DFT results

DFT-r2SCAN gives B20 cobalt monosilicide (+1% axial strain in the [111] direction) an elastic strain energy of 1.067 meV/atom and a uniaxial stress (+ tensile, − compressive) of 3.314 GPa.
DFT (LDA) predicts that C16H2Br2F10N4 (P-1) (at 2 GPa) has a calculated VBM–CBM gap of 1.80 eV.
M06-SX gives trigonal barium lead tin oxide Ba3PbSn2O9 (P-3m1, trigonal) a calculated VBM–CBM gap of 2.05 eV.
DFT-PBEsol gives monoclinic HfTi2PdNi3P4 (Pm, monoclinic) (biaxially strained by +2% in the (001) plane) a volume of 14.2 A^3/atom.
r2SCAN+D3(BJ)-ATM predicts that tetragonal lithium zinc oxide Li10Zn4O9 (P4_2/nmc, tetragonal) has a volume of 9.3 A^3/atom.
PBEsol+DMFT gives MnPd4Cu3Ni (Fmm2) a calculated VBM–CBM gap of 0.00 eV.
optB88-vdW predicts that cubic Fe2TiO4 (iron orthotitanate) (Fd-3m, cubic) (remark: doubtful: it includes the strain energy of another functional's geometry) has a formation enthalpy of -2.18 eV/atom. When Fe2TiO4 (Fd-3m) is measured, the formation enthalpy is -356 kcal/mol (spinel, 298 K).
MS-B86bl gives rhombohedral intermetallic Au2Ag3 (R-3m, rhombohedral) (remark: doubtful: it includes the strain energy of another functional's geometry) a formation enthalpy of -0.04 eV/atom.
DFT-PBEsol gives rhombohedral Mg2Zn3S2Te3 (R3m, rhombohedral) (-1% axial strain in the [1-100] direction) a volume of 25.9 A^3/atom.
rev-vdW-DF2 gives hexagonal tungsten tin sulfide WSnS4 (P-6m2, hexagonal) a formation enthalpy of -0.49 eV/atom.
DFT-PBEsol gives WMoIrCu (Pmm2) a formation enthalpy of -0.03 eV/atom.
DFT (LDA) gives TiCoP (F-43m) (remark: without LO-TO splitting) a top zone-centre optical mode of 350 1/cm.